First-principles data

trigonal Al2Ga3InN6 (P3m1), Ge_N defect (site 3 of 6), 1 out of 18; PW91 (remark: doubtful: the moment doesn't fit the electron count, so bands are partly filled on this k-mesh); net spin moment of the cell: 0.625 μB; largest spin moment on one atom: 0.170 μB
MgZnO2 (R3m), Li substituting for Mg, under +0.8% of biaxial strain in the (0001) plane ({111} on the underlying cubic axes), 14.3% Li; DFT (PBE) (remark: doubtful: the moment doesn't fit the electron count, so bands are partly filled on this k-mesh); net spin moment of the cell: 0.553 μB; largest spin moment on one atom: 0.070 μB
half-Heusler LiMgBi (F-43m), neutral Li-on-Mg antisite, 24-atom cell; DFT (PBEsol) (remark: doubtful); net spin moment of the cell: 0.260 μB; largest spin moment on one atom: 0.017 μB
gamma-GaSe (R3m), neutral Se_Ga defect (site 2 of 2), 28-atom supercell; PBE+D3(BJ); net spin moment of the cell: 1 μB; largest spin moment on one atom: 0.175 μB
rhombohedral Ga3In2N5 (R3m), Sn_In defect (site 1 of 2), 25% Sn-doped; r2SCAN meta-GGA (remark: doubtful); net spin moment of the cell: 0.102 μB; largest spin moment on one atom: 0.015 μB
orthorhombic TaLaN2O (Fmmm), C_N defect (6-fold site), 6.25% C-doped; DFT (PBE) (remark: doubtful: the moment doesn't fit the electron count, so bands are partly filled on this k-mesh); net spin moment of the cell: 0.778 μB; largest spin moment on one atom: 0.248 μB
trigonal GeSi11 (P3m1), As_Ge defect, 1 out of 4; DFT (PBE) (remark: doubtful: the moment doesn't fit the electron count, so bands are partly filled on this k-mesh); net spin moment of the cell: 0.665 μB; largest spin moment on one atom: 0.066 μB
Cd3ZnS2Se2 (P1), neutral Cd vacancy (next to 2 S and 2 Se), 32-atom cell; PBE+D3(BJ) (remark: doubtful: the moment doesn't fit the electron count, so bands are partly filled on this k-mesh); net spin moment of the cell: 0.899 μB; largest spin moment on one atom: 0.153 μB
orthorhombic FeSbO4 (F222), neutral V_O defect (next to 2 Fe and 1 Sb), 36-atom supercell; r2SCAN meta-GGA; net spin moment of the cell: 0.000 μB; largest spin moment on one atom: 3.827 μB
monoclinic BiSb3Se2Te4 (Cm), neutral Se_Sb defect (site 3 of 3), 30-atom supercell; PBE+D3(BJ) (remark: doubtful); net spin moment of the cell: 0.101 μB; largest spin moment on one atom: 0.020 μB
orthorhombic BiSrO2Cl (Cmcm), Se_Cl defect, 16.7% Se-doped; r2SCAN+D3(BJ)-ATM; net spin moment of the cell: 1 μB; largest spin moment on one atom: 0.519 μB
orthorhombic MnS (Cmc2_1), As_S defect, 1 out of 16; DFT (PBE); net spin moment of the cell: 1 μB; largest spin moment on one atom: 3.866 μB
monoclinic AlGa2Sc3N6 (Cm), S_N defect (site 4 of 6), 1 out of 18; AM05 (remark: doubtful: the moment doesn't fit the electron count, so bands are partly filled on this k-mesh); net spin moment of the cell: 0.630 μB; largest spin moment on one atom: 0.103 μB
AlGaP2 (P-4m2), Fe substituting for Al, 25% Fe; DFT-LDA (remark: doubtful: the moment doesn't fit the electron count, so bands are partly filled on this k-mesh); net spin moment of the cell: 0.568 μB; largest spin moment on one atom: 0.438 μB
CdI2-type MgBr2 (P-3m1), Te substituting for Br, under -0.5% of biaxial strain in the (0001) plane, 1 in 18; r2SCAN+D4; net spin moment of the cell: 1 μB; largest spin moment on one atom: 0.415 μB
monoclinic AlSc5N6 (P2/m), neutral V_Sc defect (site 2 of 3), 24-atom supercell; DFT (PBEsol) (remark: doubtful: the moment doesn't fit the electron count, so bands are partly filled on this k-mesh); net spin moment of the cell: 0.585 μB; largest spin moment on one atom: 0.157 μB
monoclinic NbTaLa2O8 (P2), neutral Ta_i defect, 24-atom supercell; DFT (PBEsol); net spin moment of the cell: 0.944 μB; largest spin moment on one atom: 0.179 μB
orthorhombic TiZrMgO5 (Amm2), N_O defect (next to 2 Mg and 2 Ti), 10% N-doped; r2SCAN meta-GGA; net spin moment of the cell: 0.999 μB
Na3As-type Li3P, S_P defect, 1 out of 6; DFT (PBE) (remark: doubtful: the moment doesn't fit the electron count, so bands are partly filled on this k-mesh); net spin moment of the cell: 0.851 μB; largest spin moment on one atom: 0.006 μB
rhombohedral Al6C3N2 (R-3m), S_N defect, 1 out of 6; SCAN (remark: doubtful: the moment doesn't fit the electron count, so bands are partly filled on this k-mesh); net spin moment of the cell: 0.625 μB; largest spin moment on one atom: 0.012 μB
orthorhombic MoWO6 (Amm2), Ta_Mo defect, 1 out of 4; DFT (PBE) (remark: doubtful); net spin moment of the cell: 0.373 μB; largest spin moment on one atom: 0.034 μB
orthorhombic CuK2As (Cmcm), neutral V_As defect, 32-atom supercell; DFT (PBE) (remark: doubtful: the moment doesn't fit the electron count, so bands are partly filled on this k-mesh); net spin moment of the cell: 0.894 μB; largest spin moment on one atom: 0.023 μB
trigonal Li2BrI (P3m1), neutral V_Br defect, 36-atom supercell; PBE+D3(BJ); net spin moment of the cell: 0.999 μB; largest spin moment on one atom: 0.037 μB
BaH2 (Fm-3m), K substituting for Ba, 1 in 16; DFT (PBEsol) (remark: doubtful: the moment doesn't fit the electron count, so bands are partly filled on this k-mesh); net spin moment of the cell: 0.733 μB; largest spin moment on one atom: 0.011 μB